First-principles data

- LuAgPb(10-10) surface (P-62m), a half layer of LuAgPb termination above Ag: DFT-r2SCAN directionally averaged tensile surface stress 0.4 N/m
- SrPd5(10-11) surface (P6/mmm), a half layer of Pd termination above Pd and Pd and, on the other side, a half layer of Pd termination above SrPd2: DFT-r2SCAN averaged surface energy E_surf 1.44 J/m^2, tensile surface stress averaged over both faces and all in-plane directions 1.2 N/m
- Ga2SiS (I-42d), gallium-site manganese (Mn_Ga): DFT-HSE06 acceptor level (0/−) above E_v 1.00 eV, acceptor level (0/−) below E_c 1.12 eV
- moskvinite KNa2YSi6O15, sodium-site magnesium (Mg_Na): DD-RSH-CAM (remark: further charges may be stable) transition level (+/−) above E_v 8.83 eV, transition level (+/−) below E_c 0.76 eV
- HfTi2Pd4Sb4(001) surface (I-42m), a half layer of Pd termination above HfSb2, from the bulk band edges: DFT-HSE06 EA 3.78 eV
- α-BeO, vacancy-vacancy pair (V_O–V_O): DFT-HSE06 binding energy for E_F at midgap (> 0 is attractive) 0.16 eV, binding energy for neutral defects (> 0 is attractive) 0.16 eV
- zinc-blende BN, migration of the ruthenium interstitial, doubly positive: DFT-HSE06 (remark: this method missed its lab check) activation energy for 3D migration 3.87 eV
- bixbyite La2O3, migration of the lanthanum interstitial, ion charge: 3, path: the easiest that leads in all three directions: r²SCAN on a learned potential's paths 3D migration barrier 1.23 eV